DFT results

rhombohedral palladium antimonide (Pd₄Sb) (space group R3̄m)
functional: r2SCAN
volume: 16.0 Å³/atom